Q: What does optB88-vdW on rev-vdW-DF2 geometries give for an ordered monolayer of the carboxylic acid C13H10O2 (R-COOH → RCOO* + ½ H2, R = biphenyl-4-yl) on unfunctionalized TiN(100) (packing density 3.2 molecules/nm², 2 per supercell) (remark: not checked against measurements; noisy by about 0.05 eV)?
A: The work function of the unfunctionalized surface is 3.19 eV.

Task: estimate the RPBE-D3//r2SCAN+rVV10 result for AlMe2(OiPr) adsorbed on a free monolayer of MoS2 (coverage 0.72 × 10¹⁴ cm⁻², molecular state) (remark: not checked against measurements; counts from the monomer, though the vapour can be largely dimers).
Answer: ΔE_ads (negative means binding) -0.72 eV

Task: estimate the r2SCAN result for a Zn atom (bonded to 5 O; 3.22 Å from the defect) at interstitial H (charge -1; as H on metal; nearest metals In at 1.9 Å, In at 1.9 Å, Ga at 2.8 Å, Ga at 2.9 Å and In at 3.2 Å) in amorphous mixed oxide of indium, gallium and zinc in the atomic proportions 4:2:3 (remark: not checked against measurements; a learned potential made the glass; usually not the lowest form at this charge; without the cell's charged background, about 0.2 eV higher per unit of positive charge; with the core hole its sign may differ).
Answer: Zn 1s XPS binding energy shift (initial-state approximation) referenced to the mean of all Zn sites in the defect-free film -0.90 eV and defect-induced initial-state shift in the Zn 1s binding energy of the same atom -0.04 eV

Task: estimate the r2SCAN+rVV10 result for Si(CH3)3N(CH3)2(ads) on clean Ni(111) (coverage 1.20 × 10¹⁴ cm⁻², molecular state).
Answer: Bader charge on the adsorbate (net, positive for electron loss) 0.01 e, change in surface work function due to the adsorbate -1.55 eV and size of the Hirshfeld-partitioned spin moment on the adsorbed species 0.03 Bohr magnetons